crystal  space group  case  method  remark  ionization potential (IP) [eV]
monoclinic K2TeBr4I2(001)  C2/m, No. 12  film thickness 6.4 Å  DFT-HSE06  -  6.46
orthorhombic GaInAs2(110)  Pmc21, No. 26  film thickness 10.7 Å  DFT-PBEsol  -  4.92
trigonal MgCd3STe3(11-20)  P3m1, No. 156  film thickness 11.1 Å  DFT-r2SCAN  -  5.59
Bi2SSeI2  -  Cl substituting for I (site 2 of 2) in a sheet, 1 in 12  DFT-r2SCAN  doubtful  6.39
pyrite-type lead dioxide(110)  Pa-3, No. 205  film thickness 5.7 Å  SG4  -  6.39
orthorhombic FrRb4H5(100)  Immm, No. 71  film thickness 6.4 Å  DFT-PBEsol  -  2.93
monoclinic ScSbSe2Te  Cm, No. 8  2D sheet, 2 ML  HSE06+D3  doubtful  4.16
monoclinic Rb5Cl4I(010)  C2/m, No. 12  film thickness 9.4 Å  DFT-HSE06  -  5.94
Cs2Ga2As2O  -  (110) film, about 8 Å thick (on the ordered crystal's own axes), with K for the outermost Cs  HISS  -  3.99
tetragonal Hg5S2Te3(100)  I-4m2, No. 119  film thickness 8.9 Å  DFT-r2SCAN  doubtful: the cells may differ in a second way, such as a distortion that only some of them made, so their differences needn't come from the stated change  5.23
orthorhombic YTaIr2Sb2(110)  Pmn21, No. 31  film thickness 12.0 Å  DFT (LDA)  -  3.73
SrS2O6 (strontium dithionate)  -  2D sheet  DFT-HSE06  -  9.06